DFT results

HSE06 on r2SCAN+rVV10 geometries gives the SnS-type monolayer PbSnS₂ with Sn and S in the upper half and Pb and S in the lower half (relaxed from a polar start) (remark: not checked against measurements) an in-plane 2D polarization of 213 pC/m, an electrostatic potential step (vacuum above minus below) of -0.864 V and an effective charge of a metal atom over its polar displacement of 4.4 e.